Calculated properties

monoclinic Ra4AcIr3O12 (C2/m) was studied in DFT-HSE06, where its theoretical band gap equals 1.32 eV.

Within DFT-r2SCAN, Hf3ZrNi2 (Fmm2) is found to have a theoretical band gap of 0.00 eV.

Within DFT-r2SCAN, Y8Se (P-62m) is found to have a theoretical band gap of 0.00 eV.

tetragonal Ti2Ni9Ru (P4/mmm) was studied in DFT-r2SCAN, where its theoretical band gap equals 0.00 eV.

monoclinic TlPaSiO5 (C2/c) was studied in DFT-HSE06, where its theoretical band gap equals 4.01 eV.

Within DFT-HSE06, orthorhombic InGaAlSb3 (Imm2) is found to have a theoretical band gap of 0.95 eV.

As measured, Fe2TiO5 (Cmcm) has a band gap of 2.18 eV. Within GW (G₀W₀@r2SCAN), monoclinic Fe2TiO5 (ferric titanate) (C2/c) is found to have a theoretical band gap of 2.68 eV.

Within DFT-r2SCAN, hexagonal Tb5Ru19P12 (P-62m) (remark: 4f levels left out) is found to have a theoretical band gap of 0.00 eV.

tetragonal LaIrSn5 (P4/mmm) was studied in DFT-r2SCAN, where its theoretical band gap equals 0.00 eV.

triclinic C4H16N2O10 (P-1) was studied in DFT-HSE06, where its theoretical band gap equals 6.30 eV.

orthorhombic FeTiF6 (Immm) was studied in r2SCAN+U, where its theoretical band gap equals 1.50 eV.

Within DFT-r2SCAN, rhombohedral TlH3F4 (R-3c) is found to have a theoretical band gap of 5.53 eV.

monoclinic VCrGa (C2/m) was studied in DFT-r2SCAN, where its theoretical band gap equals 0.00 eV.

triclinic Y[B(OH)4](SO4)·2H2O (P-1) was studied in r2SCAN+rVV10, where its theoretical band gap equals 6.13 eV.

Within DFT-HSE06, LiMnBr3 (P21/m) is found to have a theoretical band gap of 4.68 eV.

Within DFT-HSE06, HfWO4 (Cmmm) is found to have a theoretical band gap of 0.95 eV.

CaAl3AmO7 (P21) was studied in DFT-HSE06, where its theoretical band gap equals 3.42 eV.

Within DFT-r2SCAN, tetragonal MnNiZn6 (P4/mmm) is found to have a theoretical band gap of 0.00 eV.

Within r2SCAN+rVV10, tetragonal Rb2(O2)2Cl (P42/mnm) is found to have a theoretical band gap of 0.00 eV.

Within DFT-HSE06, rhombohedral Ca3GeBr8 (R-3m) is found to have a theoretical band gap of 4.06 eV.

orthorhombic Pr5Si3N9 (Cmce) was studied in DFT-r2SCAN (remark: 4f levels left out), where its theoretical band gap equals 2.07 eV.

Within DFT-HSE06, CuHgInTe3 (Cm) is found to have a theoretical band gap of 0.55 eV.

tetragonal Fr3Cu2Cl6 (I4/mmm) was studied in DFT-HSE06, where its theoretical band gap equals 0.00 eV.

Pr2H2I3Br (P3m1) was studied in DFT-HSE06 (remark: 4f levels left out), where its theoretical band gap equals 3.84 eV.